We ran r²SCAN ΔSCF on r²SCAN+rVV10 geometries on an O atom (in CH3AlClO3; bonded to O and C; accepting an H bond from O) of the adsorbed product of the step O-AlMeCl* + O3 → O-AlCl(CH2-OOOH)* (earlier: AlMe2Cl monomer binds at O-H and loses Me as CH4) on hydroxyl-covered (0001) face of alpha-Al2O3 bearing 15.3 bridged OH groups per square nanometre (adsorbed at an areal density of 0.73/nm²) (remark: its lab check passed, but had no case like this; the product may have lower forms) and found that its BE(O 1s) relative to E_vac of the surface prior to adsorption (single-line experimental calibration) is 537.55 eV, its O 1s relative binding energy (substrate line set to zero) is 3.31 eV, its O 1s BE shift from the substrate line (initial-state part only) is 3.14 eV and its O 1s final-state shift vs. the substrate line is 0.17 eV. When a surface O atom (bonded to Si, and to Al of the adsorbate; accepting an H bond from O; 0.3 Å below the adsorbate-free surface's top heavy atom) beside the adsorbed product of the step O-H* + AlMe3 → O-AlMe2* + CH4 on α-quartz-type SiO2(10-10) with a vicinal silanol density of 7.6 per nm² (adsorbed at an areal density of 0.76/nm²) is calculated with PBEsol ΔSCF on r²SCAN+rVV10 geometries (remark: its lab check passed, but had no case like this; the product may have lower forms), the BE(O 1s) relative to E_vac of the surface prior to adsorption (single-line experimental calibration) is 537.03 eV and the O 1s relative binding energy (substrate line set to zero) is -1.05 eV. When a surface O atom (bonded to Hf, and to Ti of the adsorbate; accepting an H bond from O; level with the adsorbate-free surface's top heavy atom) beside the adsorbed product of the step O-Ti(OiPr)3* + H2O → O-Ti(OH)(OiPr)2* + iPrOH (earlier: Ti(OiPr)4 binds at O-H and loses OiPr as iPrOH) on hydroxyl-covered monoclinic HfO2(-111) with OH densities of 2.3 nm⁻² (terminal) and 2.3 nm⁻² (bridging) (adsorbed at an areal density of 0.76/nm²) is calculated with PBEsol ΔSCF on r²SCAN+rVV10 geometries (remark: its lab check passed, but had no case like this; the product may have lower forms), the BE(O 1s) relative to E_vac of the surface prior to adsorption (single-line experimental calibration) is 535.27 eV and the O 1s relative binding energy (substrate line set to zero) is -0.08 eV. We ran PBEsol ΔSCF on r²SCAN+rVV10 geometries on a surface O atom (bonded to 3 Zr, and to Hf of the adsorbate; 0.6 Å below the adsorbate-free surface's top heavy atom) beside intact adsorbed HfI4 on hydroxyl-covered monoclinic ZrO2(-111) with a bridging OH density of 4.5 × 10¹⁴ cm⁻² (adsorbed at an areal density of 0.75/nm²) (remark: its lab check passed, but had no case like this; a bond of the surface opens) and found that its BE(O 1s) relative to E_vac of the surface prior to adsorption (single-line experimental calibration) is 535.05 eV and its O 1s relative binding energy (substrate line set to zero) is 0.22 eV. We ran HSE06 ΔSCF on r²SCAN+rVV10 geometries on an O atom (bonded to C; one of 5 alike) of intact adsorbed Mo(CO)6 on bare Cu2O(111) (coverage 0.81 per nm²) (remark: its lab check passed, but had no case like this; another termination may be more stable; the surface is metastable, as it has a lower form; partly dissociated, with a bond stretched by over 18%; includes a rearrangement of the slab; a bond of the surface opens; less sure, as electrons probably drifted into a level that the hole pulls down) and found that its BE(O 1s) relative to E_vac of the surface prior to adsorption (single-line experimental calibration) is 538.61 eV and its O 1s relative binding energy (substrate line set to zero) is 2.94 eV. When an O atom (in C2H8NOTi; bonded to H and Ti) of the adsorbed product of the step (O)2Ti(NMe2)2* + H2O → (O)2Ti(NMe2)(OH)* + HNMe2 (earlier: Ti(NMe2)4 binds at O-H and loses NMe2 as HNMe2, then the grafted group loses NMe2 as HNMe2 to another O-H) on (001)-oriented anatase TiO2 after surface hydroxylation (4.7 × 10¹⁴ terminal OH groups/cm²) (adsorbed at an areal density of 0.78/nm²) is calculated with HSE06 ΔSCF on r²SCAN+rVV10 geometries (remark: its lab check passed, but had no case like this; the real surface's full reconstruction is left out; one NMe2 had taken a further hydrogen beforehand, which the equation doesn't show; the product may have lower forms), the BE(O 1s) relative to E_vac of the surface prior to adsorption (single-line experimental calibration) is 537.66 eV and the O 1s relative binding energy (substrate line set to zero) is 1.90 eV. We ran r²SCAN ΔSCF on r²SCAN+rVV10 geometries on a surface O atom (bonded to H and Zn, and to In of the adsorbate; 0.6 Å above the adsorbate-free surface's top heavy atom) beside the adsorbed product of the step O-H* + InCp → O-In* + CpH on (0001) face of wurtzite-structure ZnO after hydroxylation, carrying 5.6 OH bridges per nm² (adsorbed at an areal density of 0.92/nm²) (remark: its lab check passed, but had no case like this; the slab has an unscreened polarization field; the slab's own field lowers the top's lines by roughly 0.2 eV against the substrate's; the product may have lower forms) and found that its BE(O 1s) relative to E_vac of the surface prior to adsorption (single-line experimental calibration) is 534.49 eV, its O 1s relative binding energy (substrate line set to zero) is 1.22 eV and its O 1s BE shift from the substrate line (initial-state part only) is 0.33 eV. We ran r²SCAN ΔSCF on r²SCAN+rVV10 geometries on an O atom (in AlClHO; bonded to H and Al; accepting an H bond from O) of the adsorbed product of the step O-AlCl2* + H2O → O-AlCl(OH)* + HCl (earlier: AlCl3 monomer binds at O-H and loses Cl as HCl) on hydroxylated h-La2O3(0001) with 10.0 OH nm⁻² (adsorbed at an areal density of 0.83/nm²) (remark: its lab check passed, but had no case like this; one of several forms of this termination; the surface is metastable, as it has a lower form; the product may have lower forms; a little less sure, as it converged slowly) and found that its BE(O 1s) relative to E_vac of the surface prior to adsorption (single-line experimental calibration) is 535.63 eV. When a surface O atom (bonded to Si, and to Al of the adsorbate; level with the adsorbate-free surface's top heavy atom) beside the adsorbed product of the step O-H* + AlMe3 → O-AlMe2* + CH4 on Si0.5Ge0.5(100) with OH and H coadsorbed at the Si and Ge sites, respectively, of every dimer, on alternate sides of the row (adsorbed at an areal density of 0.82/nm²) is calculated with PBEsol ΔSCF on r²SCAN+rVV10 geometries (remark: its lab check passed, but had no case like this; one random arrangement of the alloy; the product may have lower forms), the BE(O 1s) relative to E_vac of the surface prior to adsorption (single-line experimental calibration) is 535.41 eV.